Simulation summary

gas-phase reaction Ca(dmamp)2 → Ca(dmamp) + dmamp, dmamp: 1-dimethylamino-2-methyl-2-propoxo; r2SCAN-D4//PBE0-D3(BJ) (remark: not checked against measurements); bond dissociation enthalpy at 298 K: 412.2 kJ/mol
the gas-phase reaction GaMe2(iPr) → GaMe2 + iPr; CCSD(T)//PBE0-D3(BJ) (remark: not checked against measurements); bond dissociation enthalpy at 298 K: 285.7 kJ/mol
the gas-phase reaction GeMeF3 → GeF3 + Me; ωB97M(2)//PBE0-D3(BJ); bond dissociation enthalpy at 298 K: 365.7 kJ/mol
gas-phase reaction Hf(OMe)4(PH3) → Hf(OMe)4 + PH3; ωB97M-V//PBE0-D3(BJ) (remark: not checked against measurements); bond dissociation enthalpy at 298 K: 11.8 kJ/mol; Gibbs energy of reaction at 298 K and 1 bar: -22 kJ/mol; Gibbs energy of reaction at 500 K and 1 bar: -47 kJ/mol; Gibbs energy of reaction at 700 K and 1 bar: -70 kJ/mol
gas-phase reaction Hf(NHMe)(NMe2)3 → Hf(NMe2)3 + NHMe; ωB97M(2)//PBE0-D3(BJ) (remark: not checked against measurements); bond dissociation enthalpy at 298 K: 416.5 kJ/mol
gas-phase reaction BH2Ph → BH2 + Ph; ωB97M(2)//PBE0-D3(BJ) (remark: not checked against measurements); bond dissociation enthalpy at 298 K: 510.8 kJ/mol
gas-phase reaction TeH(OEt) → TeH + OEt; ωB97M(2)//PBE0-D3(BJ) (remark: not checked against measurements; spin-orbit coupling is treated only roughly); bond dissociation enthalpy at 298 K: 207.2 kJ/mol
gas-phase reaction TiCl3(NHEt) → TiCl3 + NHEt; PBE0-D3(BJ) (remark: not checked against measurements); bond dissociation enthalpy at 298 K: 306.6 kJ/mol; reaction entropy at 298 K and 1 bar: 171 J/(mol K)
the gas-phase reaction ZnCl(OCH2CF3) → ZnCl + OCH2CF3; CCSD(T)//PBE0-D3(BJ) (remark: not checked against measurements); bond dissociation enthalpy at 298 K: 385.7 kJ/mol
gas-phase reaction Zr(NEtMe)(OMe)3 → Zr(NEtMe)(OMe)2 + OMe; r2SCAN-D4//PBE0-D3(BJ) (remark: not checked against measurements); bond dissociation enthalpy at 298 K: 440.9 kJ/mol
gas-phase reaction Fe(tfac)2 → Fe(tfac) + tfac, tfac: trifluoroacetylacetonato; r2SCAN-D4//PBE0-D3(BJ) (remark: not checked against measurements; a ground state's spin is unsure); bond dissociation enthalpy at 298 K: 507.6 kJ/mol
gas-phase reaction Ge(dmae)2 → Ge(dmae) + dmae, dmae: 2-dimethylaminoethoxo; ωB97M-V//PBE0-D3(BJ) (remark: not checked against measurements); bond dissociation enthalpy at 298 K: 400.6 kJ/mol; Gibbs energy of reaction at 298 K and 1 bar: 335 kJ/mol; Gibbs energy of reaction at 500 K and 1 bar: 289 kJ/mol; Gibbs energy of reaction at 700 K and 1 bar: 243 kJ/mol
the gas-phase reaction SnH2(OH2) → SnH2 + H2O; PBE0-D3(BJ) (remark: not checked against measurements); bond dissociation enthalpy at 298 K: 50.7 kJ/mol; reaction entropy at 298 K and 1 bar: 115 J/(mol K)
gas-phase reaction Mn(guan)2 → Mn(guan) + guan, guan: N,N'-diisopropyl-2-dimethylamidoguanidinato; r2SCAN-D4//PBE0-D3(BJ) (remark: not checked against measurements); bond dissociation enthalpy at 298 K: 361.1 kJ/mol
gas-phase reaction SnH3(OEt) → SnH2(OEt) + H; PBE0-D3(BJ); bond dissociation enthalpy at 298 K: 296.2 kJ/mol; reaction entropy at 298 K and 1 bar: 120 J/(mol K)
gas-phase reaction SbCl3(OMe2) → SbCl3 + Me2O; PBE0-D3(BJ) (remark: not checked against measurements; a ligand is only loosely held); bond dissociation enthalpy at 298 K: 34.1 kJ/mol; reaction entropy at 298 K and 1 bar: 138 J/(mol K)
gas-phase reaction Ga(OSiMe3)3 → Ga(OSiMe3)2 + OSiMe3; CCSD(T)//PBE0-D3(BJ) (remark: not checked against measurements); bond dissociation enthalpy at 298 K: 463.6 kJ/mol
gas-phase reaction Pt(CO)3(py) → Pt(CO)3 + pyridine, py: pyridine; ωB97M-V//PBE0-D3(BJ) (remark: not checked against measurements); bond dissociation enthalpy at 298 K: 20.3 kJ/mol; Gibbs energy of reaction at 298 K and 1 bar: -21 kJ/mol; Gibbs energy of reaction at 500 K and 1 bar: -52 kJ/mol; Gibbs energy of reaction at 700 K and 1 bar: -84 kJ/mol
gas-phase reaction Hf(NMe2)3(acac) → Hf(NMe2)2(acac) + NMe2, acac: acetylacetonato; ωB97M-V//PBE0-D3(BJ) (remark: not checked against measurements); bond dissociation enthalpy at 298 K: 317.7 kJ/mol; Gibbs energy of reaction at 298 K and 1 bar: 258 kJ/mol; Gibbs energy of reaction at 500 K and 1 bar: 216 kJ/mol; Gibbs energy of reaction at 700 K and 1 bar: 176 kJ/mol
the gas-phase reaction PbF → Pb + F; r2SCAN-D4//PBE0-D3(BJ) (remark: spin-orbit coupling is treated only roughly); bond dissociation enthalpy at 298 K: 396.6 kJ/mol
gas-phase reaction Mo(NtBu)2F2 → Mo(NtBu)2F + F; CCSD(T)//PBE0-D3(BJ); bond dissociation enthalpy at 298 K: 519.7 kJ/mol
the gas-phase reaction RuCl → Ru + Cl; ωB97M-V//PBE0-D3(BJ) (remark: not checked against measurements; unsure, as CCSD(T) disagrees; spin-orbit coupling is treated only roughly); bond dissociation enthalpy at 298 K: 370.2 kJ/mol; Gibbs energy of reaction at 298 K and 1 bar: 340 kJ/mol; Gibbs energy of reaction at 500 K and 1 bar: 320 kJ/mol; Gibbs energy of reaction at 700 K and 1 bar: 299 kJ/mol
the gas-phase reaction B(CH2SiMe3)Cl2 → BCl2 + CH2SiMe3; r2SCAN-D4//PBE0-D3(BJ) (remark: not checked against measurements); bond dissociation enthalpy at 298 K: 420.0 kJ/mol
gas-phase reaction SnPhCl3 → SnCl3 + Ph; PBE0-D3(BJ) (remark: not checked against measurements); bond dissociation enthalpy at 298 K: 306.0 kJ/mol; reaction entropy at 298 K and 1 bar: 177 J/(mol K)